Simulation summary

| crystal | symmetry | case | method | remark | result |
|---|---|---|---|---|---|
| the reaction CH3CHCH* → CH3CCH* + H* on Co(0001) | - | - | RPBE//rev-vdW-DF2 | not checked against measurements | reaction energy E_rxn, non-interacting separate adsorbates -0.59 eV |
| β-Si3N4(0001) with surface densities of 6.0 nm⁻² for NH2 and 6.0 nm⁻² for NH | - | band of the N-H stretch of hydrogen-bonded NH bonded to two Si (2 modes per cell) at the reacting site after the step N-H* + SiMe2(NMe2)2 → N-SiMe2(NMe2)* + HNMe2, 1.5 nm² supercell | rev-vdW-DF2 | such values missed their lab check in r2SCAN+rVV10; the product may have lower forms | intensity-weighted centroid of the harmonic frequencies 3204 1/cm |
| ScBr3/ScSi(010) (Sc/Si-terminated, axis convention c < a < b) | - | - | rev-vdW-DF2 | this method missed its lab check; the program warned about an electronic state | adsorption energy (negative values indicate binding) -4.05 eV; formation energy, ΔE_form, using solid Sc, HBr gas and H2 gas as references -8.42 eV |
| gas-phase dissociative electron attachment e⁻ + GeCl3(OSiMe3) → GeCl2(OSiMe3)⁻ + Cl | - | - | r2SCAN-D4//ωB97X-D3(BJ) | not checked against measurements | thermodynamic threshold (T = 0 K) 0.35 eV |
| fluorine substituting for oxygen in amorphous indium zinc oxide with In:Zn = 2:1 | - | at the oxygen position bound to indium at 2.09, 2.22 and 2.25 Å and to zinc at 2.47 Å before defect formation | r²SCAN | a learned potential made the glass; not checked against measurements; one site in one model; includes a lasting rearrangement of the glass | energy change on filling the oxygen vacancy from ½F2 (charge 0 before and +1 after, Fermi level at the conduction band edge, negative if favourable) -4.91 eV; energy change on filling the oxygen vacancy from ½F2 (charge +2 before and +1 after, Fermi level at the conduction band edge, negative if favourable) -3.08 eV |
| indium gallium zinc oxide | R3m | boron substitutional on gallium, ordered cell, neutral defect density 1e20 cm⁻³ | r2SCAN + T-matrix and Boltzmann transport | this method missed its lab check; the real, disordered material conducts heat much less well | average phonon-defect scattering rate at 0.5 THz 0.024 ns⁻¹; average phonon-defect scattering rate at 1 THz 0.30 ns⁻¹; average phonon-defect scattering rate at 1.5 THz 1.7 ns⁻¹; average phonon-defect scattering rate at 2 THz 8.2 ns⁻¹; average phonon-defect scattering rate at 3 THz 59 ns⁻¹; average phonon-defect scattering rate at 4 THz 76 ns⁻¹ |
| thermal ALD of Ru on Ru(0001) from Ru(dmpd)2, then HI, then H2 | - | doses: 10 Pa for 2 s then 100 Pa for 10 s then 100 Pa for 10 s, with 5 s purges, dmpd: 2,4-dimethylpentadienyl | a mean-field microkinetic model on optB88-vdW//rev-vdW-DF2 (worse than guessing on published processes) | this model missed its lab check; the model has no sink for the precursor's carbon, so any that stays limits growth; no growth of Ru, with solid C favoured; that may be false, as this functional puts deposition too far uphill | net Ru atom uptake per ALD cycle at 100 °C 0.011 atoms/nm² |
| clean GaN(11-20) surface | - | neutral O atom on N's site, surface cell area 1.14 nm² | RPBE//r2SCAN+rVV10 | r2SCAN+rVV10 missed its lab check; may include the trapping of the dopant's carrier; the dopant has lost some of that site's bonds | segregation energy from the fifth atomic layer to the second atomic layer (negative if favourable) -0.60 eV |
| AlClI(ads) on CoAl(110) with Al/Co termination | - | - | RPBE//rev-vdW-DF2 | the same calculation in rev-vdW-DF2 missed its lab check; a bond is so stretched that an adsorbate may be little more than its pieces; some starts fell apart, so it may be short-lived | formation energy ΔEf with respect to solid aluminum and gaseous HCl, HI and H2 -3.76 eV |
| added Rb atom in a-Si3N4 | - | defect charge +1, energetically preferred site of each cell, arithmetic mean over cells | r²SCAN | this method missed its lab check; a learned potential made the glass; the guest binds to a flaw of the glass in some cells | shortest interatomic distance from Rb 2.62 Å |
| H atom transfer from adsorbed RuH2 to the Al-terminated RuAl(100) surface, leaving RuH* | - | - | rev-vdW-DF2 | this method missed its lab check | Ea from the adsorbed reactant 1.10 eV |
| dissociative electron attachment to gas-phase InS yielding S⁻ and In | - | - | r2SCAN-D4//ωB97X-D3(BJ) | not checked against measurements | thermodynamic threshold (T = 0 K) 1.09 eV |
| pristine TiN(100) | - | reaction [C2H3O2]* + MoO2Cl2 → Cl* + [C2H3O2]MoO2Cl* at a full inhibitor layer of acetic acid (bound by AcOH → C2H3O2* + ½ H2; 5.6 per nm²), 1.78 nm² surface unit cell | optB88-vdW//r2SCAN+rVV10 | not checked against measurements; from a constrained structure, not a true saddle; the adsorbed precursor is ionized, so this holds only at about one per cell | surface reaction barrier starting from the adsorbed state 1.08 eV |
| single gas-phase pair of neutral Ar and Xe atoms | - | collision treated classically, repulsive wall only, lowest state found, as a function of relative translational energy | scalar-relativistic Hartree-Fock | the same calculation in r2SCAN missed its lab check on noble gases' repulsion below 80 eV | momentum-transport cross section for collisions at 100 eV 5.37 Å²; momentum-transport cross section for collisions at 300 eV 3.04 Å²; momentum-transport cross section for collisions at 1000 eV 1.46 Å²; momentum-transport cross section for collisions at 3000 eV 0.702 Å² |
| the reaction MoOCl4* → MoCl4* + O* on Mo(110) precovered with 10.7 Si per nm² | - | 1.12 nm² cell | harmonic transition-state theory on rev-vdW-DF2 | this method missed its lab check on clean surfaces' barriers; may be too fast, as any rise to the separated fragments isn't counted | log₁₀ of the surface reaction probability per collision from the gas phase at 300 °C 0.0 |
| pristine Si(100) in the p(2×2) asymmetric-dimer structure | - | one impact of a neutral 50 eV Ar atom, incident perpendicular to a 0 K slab, targeted 0.1 Å from the uppermost Si atom, undeflected path passing 0.10 Å from a top Si atom and 1.82 Å from one 1.4 Å below the top | RPBE on r2SCAN geometries | not checked against measurements; a longer run might end differently; one trajectory, not a mean | net impact-induced energy change after slab relaxation, counting departed species at rest and taking the unimpacted slab plus free projectile as zero 4.74 eV |
| gaseous GeMe2(NH2) | - | name: amidodimethylgermanium | ωB97M-V//ωB97X-D3(BJ) | - | energy of the optimised cation relative to the vertically ionised molecule -1.14 eV; ΔE_relax (anion, neutral geometry → anion geometry) -0.68 eV |
| single gas-phase pair of neutral B and Hg atoms | - | collision treated classically, repulsive wall only, lowest state found, as a function of relative translational energy | scalar-relativistic ωB97M-V | not checked against measurements | momentum-transport cross section for collisions at 100 eV 2.73 Å²; momentum-transport cross section for collisions at 300 eV 1.60 Å²; momentum-transport cross section for collisions at 1000 eV 0.773 Å²; momentum-transport cross section for collisions at 3000 eV 0.349 Å² |
| one Au atom on a free-standing octahedral (1T) PtSe2 monolayer missing one Se atom from its upper face | - | - | HSE06+rVV10 on r2SCAN+rVV10 geometries | not checked against measurements; from below, a trap on the path costs more to leave | through-layer migration barrier for an atom landing on the upper face, relative to its landing site 2.68 eV; through-layer migration barrier for an atom landing on the lower face, relative to its landing site 0.64 eV |
| amorphous In-Ga-Zn oxide (In:Ga:Zn = 2:1:2) | - | O atom (bonded to 1 In, 1 Ga and 1 Zn; 3.13 Å from the defect) at an O vacancy (charge 0; the missing O was bonded to 1 In, 1 Ga and 2 Zn; nearest metals Zn at 1.6 Å, Ga at 1.8 Å, Zn at 1.8 Å, In at 2.9 Å and Zn at 3.4 Å) | r²SCAN | such values missed their lab check; a learned potential made the glass | ¹⁷O quadrupole coupling constant (C_Q) 4.41 MHz; EFG asymmetry parameter η 0.41 |
| gas-phase dissociative ionization e⁻ + Ru(allyl)I → Ru(allyl) + I⁺ + 2 e⁻ | - | - | CCSD(T)//ωB97X-D3(BJ) | not checked against measurements; includes a large, rough spin-orbit shift | thermodynamic threshold (T = 0 K) 13.25 eV |
| alpha-quartz silica | - | chromium substitutional on silicon, total spin moment of 3 μB in the -1 charge state and 4 μB in the -2 charge state, with a metastable structure in the -2 charge state | DD-r2SCAN | - | trap level Et − Ev (−1/−2) 8.88 eV; trap depth Ec − Et (−1/−2) 1.70 eV |
| L12 TiIr3 | - | - | RPBE | not checked against measurements | dimensionless electron–phonon coupling λel-ph 0.427; transport electron-phonon coupling constant λtr 0.450; Allen-Dynes logarithmic average phonon frequency 16.2 meV |
| H elimination from adsorbed cyclo[CH2CH2CH2CHCH] to adsorbed cyclo[CH2CH2CHCHCH] plus adsorbed H on the Si-terminated Mo3Si(110) surface | - | - | optB88-vdW//rev-vdW-DF2 | not checked against measurements | reaction energy E_rxn, non-interacting separate adsorbates 0.32 eV |
| copper at the Σ7 (321)[-111] symmetric tilt grain boundary in fcc rhodium | - | Γ = 1/0.81 atoms/nm² | r²SCAN | only its sign was checked against measurements; the host has moments that may be an artifact | solute-induced change in the work of separation per solute atom in the Rice-Wang model, lowest-energy site on either fracture surface (negative = embrittling) -0.54 eV; change in the Griffith work of interfacial separation due to the solute (most stable site on either fracture surface) -0.11 J/m² |
| zinc-blende SiGe | F-43m | yttrium substitutional on silicon, chemically ordered alloy, most stable configuration at every charge state | DD-r2SCAN | not checked against measurements | lowest principal value of the force dipole tensor at defect charge q = 0 (positive when it dilates the crystal) 9.4 eV; intermediate eigenvalue of the elastic dipole tensor in charge state 0 (positive for lattice expansion) 9.7 eV; highest principal component of the elastic dipole tensor, P_max (charge state 0, positive for expansion of the host) 9.7 eV |
| first transition state for Si-N bond cleavage in the silicon nitride cluster model Si(NH2)2F-NHSiH3 by HF in water | - | 6 further explicit waters, etchant at 1 mol/L, associative path; at this point: Si-F forms | ωB97M-V/SMD//B3LYP-D4 | - | Wiberg bond index of the Si–N bond to the leaving group 0.82; intrinsic atomic orbital partial charge on the central silicon atom 1.89 e; net atomic charge of the leaving N from IAO population analysis -1.19 e; Wiberg index for the partially formed Si-F bond 0.06 |
| amorphous In-Ga-Zn-O (In:Ga:Zn = 5:1:3) | - | In atom (bonded to 6 O at 2.10 to 2.34 Å), undefected host, quenched structure no. 4 | HSE06 on r2SCAN geometries | such values missed their lab check, which had only other elements; a learned potential made the glass | ¹¹⁵In quadrupolar coupling constant C_Q -161 MHz |
| reaction Ta(N(CH3)2)4(NH)* → Ta(N(CH3)2)4* + NH* on N-terminated ε-TaN(10-11) | - | - | RPBE//rev-vdW-DF2 | this method puts whole depositions too far uphill | reaction energy E_rxn, non-interacting separate adsorbates -0.64 eV |
| ligand-exchange pathway from SiCl4 + SiH2I2 to SiCl3I + SiH2ClI in the gas phase | - | - | transition-state theory with Eckart tunneling on ωB97M-V//ωB97X-D3(BJ) | not checked against measurements | log10 of the high-pressure-limit rate constant (cm³ molecule⁻¹ s⁻¹) at 100 °C -40.9; log10 of the high-pressure-limit rate constant (cm³ molecule⁻¹ s⁻¹) at 200 °C -35.4; log10 of the high-pressure-limit rate constant (cm³ molecule⁻¹ s⁻¹) at 300 °C -31.8; log10 of the high-pressure-limit rate constant (cm³ molecule⁻¹ s⁻¹) at 400 °C -29.2 |
| aluminum nitride | P63mc | γ-line for a rigid shift of 1/3[1-100] on the (0001) plane, glide set, ε⊥ = −3% (tension positive), work against the corresponding fixed normal stress included | PBEsol on r2SCAN geometries | not checked against measurements | unstable stacking-fault energy, relaxed only along the normal 2676 mJ/m²; γ-surface energy at the full slip vector, atoms relaxed only perpendicular to the slip plane 298 mJ/m² |
| Hf0.5Zr0.5O2 in the polar orthorhombic Pca2_1 structure with La replacing 6.25% and Ti replacing 3.12% of the cations, charge-balanced by vacancies on 1.56% of the O sites | - | cell relaxed to zero stress, single Zr15Hf14La2TiO63 SQS, all units switched together via the tetragonal structure | r2SCAN+rVV10 | this method missed its lab check; real films switch at far lower fields | intrinsic Ec from the steepest slope of the path (forward) 11.5 MV/cm; theoretical intrinsic coercivity from the steepest slope of the polarization-reversal path, backward 6.9 MV/cm |